Computed values

CsKPbF6 [P3m1] was studied in HSE06 (remark: doubtful: the cell and its end members may not have kept one structure), where its energy relative to the composition-weighted average of Cs2PbF6 and K2PbF6 in their P-3m1 forms equals 12.92 meV atom⁻¹.